First-principles data

Task: estimate the HSE06 result for the Si–N complex (Si$_\text{Y}$–N$_\text{O}$) in cubic Y$_2$O$_3$ (Ia-3, No. 206) (charge -1, spin 1/2, on the Y site with 6 O at a mean 2.28 Å, about C1 symmetry, nucleus: Y with 6 O at 2.22 to 2.78 Å, 3.89 Å from the atom with the most spin) (remark: hardly checked against measurements for such a metal; this charge is never the stable one; the orbital term is left out, and may be large; the isotropic part lacks core polarization).
Answer: smallest-magnitude principal value of the ⁸⁹Y hyperfine tensor -61.4 MHz, intermediate-magnitude principal component of A(⁸⁹Y) -63.2 MHz and largest-magnitude principal component of A(⁸⁹Y) -78.0 MHz